First-principles data

substrate-free alpha-Ga₂O₃ film (R-3c corundum) with (10-10) orientation and 10 layers of cations, indices in the a, b, c = 5.0, 5.0, 13.4 Å setting, adsorbate-free by r2SCAN+rVV10 (remark: not checked against measurements) -> effective CN in cation plane 1, numbered from the surface inward and averaged over both faces 3.8, effective CN in cation plane 2, numbered from the surface inward and averaged over both faces 5.4, effective CN in cation plane 3, numbered from the surface inward and averaged over both faces 5.5, effective CN in cation plane 4, numbered from the surface inward and averaged over both faces 5.6, effective CN in cation plane 5, numbered from the surface inward and averaged over both faces 5.8
a free-standing (112) film of 8 cation layers cut from tetragonal (P42/nmc) Hf0.5Zr0.5O2, indexed on a 3.6 × 3.6 × 5.2 Å cell, Hf and Zr in alternate planes, with 1 × (O replaced by NH) on each face per 37 Å² cell by r2SCAN+rVV10 (remark: not checked against measurements; it may have no barrier to the lower form; only metastable) -> effective CN in cation plane 1, numbered from the surface inward and averaged over both faces 5.3, effective CN in cation plane 2, numbered from the surface inward and averaged over both faces 6.25, effective CN in cation plane 3, numbered from the surface inward and averaged over both faces 6.85, effective CN in cation plane 4, numbered from the surface inward and averaged over both faces 6.4